DFT results

Compound & Space group & Case & Method & Remark & Result \\
\hline
indium gallium oxide (amorphous, 1 In per 5 Ga) & - & Ga atom (neighbours O at 1.82, 1.84, 2.05 and 2.07 Å; H at 1.68 Å; nearest metal Ga at 2.97 Å; 1.68 Å from the defect) at an O vacancy holding one H (charge -1; as H on metal; the missing O was bonded to 3 Ga; nearest metals Ga at 1.8 Å, Ga at 1.9 Å, Ga at 2.2 Å, Ga at 3.3 Å and Ga at 3.9 Å) & r2SCAN ΔSCF & not checked against measurements; a learned potential made the glass; metals trap two of the electrons, and in HSE06 such forms are almost never as stable as charge +1; without the cell's charged background, about 0.2 eV higher per unit of positive charge & core-level Ga 2p binding-energy shift (relative to its element's mean in the defect-free film) 0.03 eV \\
monoclinic β polymorph of Ga₂O₃ (C2/m) with Ga-site Ge doping (site fraction 8.33%, dopant density 3.2×10²¹/cm³) & - & periodic array of neutral dopants, site beside 4 O, at the undoped r2SCAN lattice, site symmetry m, no spin-orbit coupling & HSE06 on r2SCAN geometries & this method missed its lab check; another form is close in energy, and other methods may prefer it; the Fermi level is uncertain & Fermi level above the valence band edge 5.583 eV; rise of the absorption edge 1.457 eV \\
gallium zinc oxide (amorphous, 1 Ga per 5 Zn) & - & O atom (bonded to 1 Ga and 2 Zn; 3.85 Å from the defect) at an O vacancy holding one H (charge -1; as H on metal; the missing O was bonded to 4 Zn; nearest metals Zn at 1.7 Å, Zn at 2.1 Å, Zn at 2.2 Å, Zn at 2.7 Å and Ga at 3.1 Å) & LAK on r2SCAN geometries & such values missed their lab check; a learned potential made the glass; it may ionize in a larger cell; metals trap two of the electrons, and in HSE06 such forms are almost never as stable as charge +1 & quadrupole coupling C_Q of ¹⁷O 4.23 MHz \\
clean AlN(10-10) & - & band of the Al-N stretch of NH bonded to Al and N (mixed with the skeletal bend at NH2 bonded to Al and N; one mode per cell) at the reacting site after the step N2H4(g) → N2H3* + H* (at two bonded surface atoms (bare Al and bare N)), 1.2 nm² cell & rev-vdW-DF2 & the product may have lower forms & harmonic wavenumber 643 cm-1 \\
a-Si₄O₅N₂ & - & reaction Si-O + H2O → Si-OH + H-O of one molecule with one Si-O bond, at one 1.64 Å bond picked for a low transition state, with the attacked Si bonded to 3 O and 1 N, and the leaving O to 2 Si at an angle of 94° to the bond & r2SCAN on r2SCAN+rVV10 geometries & the same calculation in r2SCAN+rVV10 missed its lab check on reaction energies; a learned potential made the glass & reaction energy (from the free gas and the empty glass, negative if favourable) -0.63 eV \\
wurtzite GaN with Sc on 50% of the cation sites, with the dopants filling adjacent basal planes in turn & - & stress-free, Ga24Sc24N48 cell & r2SCAN+rVV10 & not checked against measurements & static permittivity perpendicular to c (at fixed strain) 11.40; static permittivity along c (at fixed strain) 12.40 \\
dissociation of adsorbed SiClI₂ into SiI₂* and Cl* on Si-terminated CoSi₂(111) & - & - & r2SCAN+rVV10//rev-vdW-DF2 & not checked against measurements & reaction energy (each species adsorbed separately) -0.19 eV \\
gaseous CFCl⁻ & - & doublet, anion of: chlorofluoromethylene & ωB97X-D3(BJ) & - & zero-point energy 0.103 eV \\
monoclinic hafnium(IV) oxide & P2₁/c & silicon on the hafnium site complexed with the oxygen self-interstitial, in its lowest form at each charge & HSE06 hybrid DFT & not checked against measurements & relaxation volume (charge +1, Fermi level at the valence band top) 0.2 Å³; relaxation volume (charge +1, Fermi level at the conduction band bottom) 0.3 Å³ \\
unmodified β-Ga₂O₃(010) surface & - & reaction Ga(Me2amd)* + H(Me2amd)(g) → Ga(Me2amd)2* + H* (on O) (Me2amd = N,N'-dimethylacetamidinate) at a top Ga atom (originally bonded to 3 O), 1.37 nm² cell & HSE06-D3(BJ)//r2SCAN+rVV10 & not checked against measurements; a state may be metastable; the surface is metastable, as it has a lower form & reaction energy of the ligand's uptake -2.53 eV \\
a shorted capacitor of wurtzite Al0.67Sc0.33N (0001) between N-ended TaN(111) electrodes & - & 8 cation planes thick, ordered alloy with zigzag chains of the rarer cation, rock-salt TaN strained to fit the film, abrupt single-domain model & LDA on r2SCAN+rVV10 geometries & the same calculation in HSE06 missed its lab check; the electrode is strained by up to 5.4%; an electrode reconstructed & electron barrier (interface that the polarization points away from) 1.12 eV; electron barrier (interface that the polarization points toward) 1.05 eV; hole barrier (interface that the polarization points away from) 1.68 eV; hole barrier (interface that the polarization points toward) 1.75 eV \\
B19 MoRh & - & (011) top surface, current in that plane and perpendicular to [100], single crystal with fully diffuse surfaces & PBEsol + a Boltzmann size-effect model & not checked against measurements; its bulk resistivity comes from a calculation that missed its lab check; the lattice has imaginary phonons at 295 K in one or more functionals & square-wire resistivity at 295 K (5 nm wide) 23.4 μΩ cm; square-wire resistivity at 295 K (10 nm wide) 17.1 μΩ cm; square-wire resistivity at 295 K (20 nm wide) 13.8 μΩ cm \\